First-principles data

Calculations on Cs2HgCrCl6 (I4/mmm) with r2SCAN+U+rVV10 yield a net magnetization of 0.00 μ_B/atom.

With DFT-PBE, we obtain for Fe2NiPt (I-4m2) a net magnetization of 1.68 μ_B/atom.